Computed values

Crystal & Symmetry & Case & Method & Result \\
\hline
87R-silicon carbide & - & -1.5% uniaxial strain along [1-100] & r²SCAN & elastic strain energy 3.663 meV atom⁻¹; longitudinal stress in uniaxial tension (+) or compression (−) -7.594 GPa \\
intermetallic LaPd2Zn2 & I4/mmm & - & r²SCAN & average volume per atom 19.4 Å^3/atom \\
CO2 (carbon dioxide) & Pbcn & - & r2SCAN+D3(BJ) & calculated E_g 7.34 eV \\
Na2BePbP2 & P3m1 & - & HSE & average volume per atom 21.9 Å^3/atom \\